According to GGA-PBEsol, ordered Ga<sub>0.5</sub>Al<sub>0.5</sub>Sb<sub>0.625</sub>As<sub>0.375</sub> [P3m1, no. 156] has a volume of 26.6 Å³ per atom. At the Stillinger-Weber (force field) level, Zn<sub>3</sub>Se<sub>2</sub>Te [I-4m2, no. 119] shows an elastic constant C44 of 33.68 GPa, a Poisson's ratio (Hill average) of 0.316, a longitudinal speed of sound in a polycrystal of 4.629 km/s, a transverse speed of sound in a polycrystal of 2.401 km/s and an elastic Debye temperature of 274.6 K. According to LDA+SOC, MgRh<sub>2</sub>CoC [P4/mmm, no. 123] has a density of states within about 0.2 eV of the Fermi level of 0.849 states/eV per atom, a largest spin moment on one atom of 0.271 μB and a largest orbital moment on one atom, in size of 0.030 μB. According to r²SCAN, Sc2InO [R-3m] (at 3 GPa) has a change in volume of -2.612 %. At the HSE level, RaSrSTe [Cm] shows a volume of 36.9 Å³ per atom. According to PET-OMAD-S (machine-learned potential), Au<sub>4</sub>In<sub>3</sub>Sn<sub>3</sub>Sb<sub>2</sub> [R3m, no. 160] has a formation energy of -0.14 eV per atom. According to GGA-PBEsol, TiZr<sub>2</sub>Rh<sub>4</sub>Zn [R-3m, no. 166] has a volume of 15.6 Å³ per atom. At the GGA-PBEsol level, IrO3 [R-3c] shows a volume of 10.6 Å³ per atom. At the r²SCAN level, Mn<sub>7</sub>Pd<sub>9</sub> [I4/mmm, no. 139] (remark: not the ground state) shows a lattice constant a of 8.364 Å, a lattice constant c of 6.880 Å, a density of 9.261 g/cm³, a mean distance to the nearest neighbour of 2.655 Å, a shortest distance from Pd to its first shell of neighbours of 2.627 Å and a longest distance from Pd to its first shell of neighbours of 3.214 Å. At the SOGGA level, ZnBi<sub>2</sub>O<sub>6</sub> [C2, no. 5] shows a reflectance at 589 nm of 28.94 %, a refractive index at 589 nm of 2.799, an extinction coefficient at 589 nm of 1.150, a refractive index at 193 nm of 2.315 and an extinction coefficient at 193 nm of 0.935. According to MACE-MPA-0 (machine-learned potential), ScAgS<sub>2</sub> [P3m1, no. 156] has a shear modulus (Hill average) of 20.96 GPa, a Young's modulus (Hill average) of 57.05 GPa, an elastic constant C11 of 102.7 GPa, an elastic constant C12 of 42.75 GPa, an elastic constant C13 of 54.04 GPa and an elastic constant C33 of 110.9 GPa. According to mBJ, CdMnSe<sub>2</sub> [Cm, no. 8] (+1.6% equibiaxial strain in (001)) has a net magnetic moment of 0.00 μB per atom. At the optB88-vdW level, NbRuIrCu [Pmmm, no. 47] (+2.4% equibiaxial strain in (001), other strain components zero) shows a density of states within about 0.2 eV of the Fermi level of 0.997 states/eV per atom, a mean Fermi velocity of 2.759 10⁵ m/s, an energy relative to the unstrained cell of 25.96 meV/atom and a mean in-plane stress, positive in tension of 11.38 GPa. According to HSE, SnBi<sub>2</sub>ZrO<sub>6</sub> [R3, no. 146] (shear strain of +3% between the [0001] and [1-100] directions) has a mean distance to the nearest neighbour of 2.150 Å, a shortest distance from Sn to its first shell of neighbours of 2.303 Å and a longest distance from Sn to its first shell of neighbours of 2.675 Å. At the OFR2 level, Ba3NbFe2S9 [P-3m1] (at 2 GPa) shows a density of states within about 0.4 eV of the Fermi level of 0.543 states/eV per atom, a spin polarisation near the Fermi level of -34.48 % and a largest spin moment on one atom of 3.020 μB. At the r²SCAN level, Pu5Si3 [I4/mcm] shows a net magnetic moment of 3.62 μB per atom. According to OFR2, ordered In<sub>0.25</sub>Al<sub>0.75</sub>As<sub>0.5</sub>P<sub>0.5</sub> [P3m1, no. 156] has a computed smallest direct gap of 1.818 eV. At the GGA-PBEsol level, ordered Cd<sub>0.25</sub>Hg<sub>0.25</sub>Zn<sub>0.5</sub>Te [Cm, no. 8] (-0.5% equibiaxial strain in (001)) shows an energy relative to the unstrained cell of 0.451 meV/atom and a mean in-plane stress, positive in tension of -0.335 GPa. According to r²SCAN, Mg<sub>4</sub>NiO<sub>5</sub> [C2/m, no. 12] (parallel spins) has a largest spin moment on one atom of 1.620 μB. At the GGA-PBEsol level, MnIn<sub>12</sub> [Im-3, no. 204] shows a reflectance at 589 nm of 83.80 %, a refractive index at 589 nm of 1.798, an extinction coefficient at 589 nm of 6.046, a refractive index at 193 nm of 0.203 and an extinction coefficient at 193 nm of 1.864. According to r²SCAN+SOC, BaRh<sub>2</sub>Sn [P6<sub>3</sub>/mmc, no. 194] (-2% equibiaxial strain in (10-10)) has a density of states within about 0.2 eV of the Fermi level of 0.633 states/eV per atom. According to r²SCAN, Nb4CoPt3Al4 [Pm] has a volume of 15.5 Å³ per atom. According to HISS, HfTiSi [P4/nmm, no. 129] has a bulk modulus of 128 GPa. At the GGA-PBEsol level, Sc2RuNi [Fm-3m] shows a density of states within about 0.2 eV of the Fermi level of 0.431 states/eV per atom and a mean Fermi velocity of 4.355 10⁵ m/s. At the v2-sregTM level, HfZrTaSe<sub>6</sub> [Cm, no. 8] shows a computed band gap of 0.00 eV. At the LAK level, ferrous sulfide [P6<sub>3</sub>/mmc, no. 194] shows a formation energy of 0.03 eV per atom. Experiment gives FeS (iron-rich pyrrhotite) a formation enthalpy of -23.9 kcal/mol (298 K). At the r²SCAN level, Ag<sub>2</sub>Cr<sub>2</sub>SnS<sub>6</sub> [C2/m, no. 12] (C2/m atomic arrangement with 33% mixed pairs) (remark: doubtful: the cells may differ in a second way, such as a distortion that only some of them made, so their differences needn't come from the stated change) shows a volume of 20.5 Å³ per atom. According to r²SCAN, Nb5MoCo4 [P4/mmm] (-0.5% biaxial strain in the (001) plane) has a density of states within about 0.2 eV of the Fermi level of 1.082 states/eV per atom, an energy relative to the unstrained cell of 1.086 meV/atom and a mean in-plane stress, positive in tension of -1.900 GPa. According to GGA-PBEsol, Ti<sub>2</sub>Co<sub>3</sub>Ag<sub>2</sub> [R3m, no. 160] has a volume of 13.8 Å³ per atom. At the TPSSh level, lithium niobate-type zinc metagermanate (P = 4.5 GPa) shows a computed band gap of 3.18 eV. According to GGA-PBEsol, BaMgAg2P2O8 [P-3] (remark: without LO-TO splitting) has a highest zone-center phonon frequency of 1060 cm⁻¹. At the rSCAN level, V<sub>2</sub>Ti<sub>2</sub>O<sub>7</sub> [Fd-3m, no. 227] (at the lattice parameters of Al<sub>2</sub>Ti<sub>2</sub>O<sub>7</sub>) shows a largest spin moment on one atom of 1.924 μB.